crystal, space group, theory, remark, "speed of sound (shear waves, polycrystal) [km/s]", Debye characteristic temperature from elastic data [K]
ordered Ba3Mg0.5Zn0.5O4, R32, rigid-ion Morse (force field), -, 2.296, 285.9
BaSe2S, Cc, r²SCAN, doubtful: it relaxed to a cell whose proportions differ from the given one's by over 8%, 1.521, 156.5
ZnCuCd2O4, P-42m, HSE06, -, 2.027, 285.7
Tl3KSr2O4, Cm, r2SCAN+D3(BJ), -, 1.577, 191.1
PtSnMo6, Pm-3, r²SCAN, -, 3.061, 404.6
K2Cd2SPo2, C2/m, PBEsol, -, 1.120, 115.5
Zn2Eu3Ba, P4mm, HSE06, -, 1.596, 156.4
Nb2Co3O8, P-1, PBEsol, -, 3.163, 482.2
CuRuTi2, P4/mmm, PBEsol, -, 2.650, 368.5
CoIrRuNb, Pmmm, HISS, -, 3.696, 514.5
BiInSbTe, P-1, PET-OMat-S (machine-learned potential), -, 1.330, 136.5
BiLaNa2Te3S, Pm, PBEsol, -, 1.696, 179.6
Zn2SnTeSe3, Cm, PBEsol, -, 1.967, 219.2
ordered K0.5Na0.5GeH3, Pm, PBEsol, -, 1.812, 245.5
ordered SrZn0.5Cd0.5OS, Cm, PBEsol, -, 2.466, 301.0
InSc2Y3N6, C2/m, HSE06, -, 4.607, 642.7
ZnBr3, C2, PBEsol, -, 1.014, 104.1
ZrTiTa2Mo6, Amm2, EAM (force field), -, 2.850, 372.0
Tl2MgSeSTe2, P1, PBEsol, -, 1.404, 148.2
La3Na3S3Te2Se, Cm, PBEsol, -, 2.067, 225.5
gallium orthotantalate, Cmmm, PBEsol, -, 3.546, 532.0
InY5N6, P2/m, PBEsol, -, 4.168, 569.9
SbLaO3, R3m, PBEsol, -, 1.675, 205.7
PtIrW2, Cmmm, r²SCAN, -, 2.998, 401.6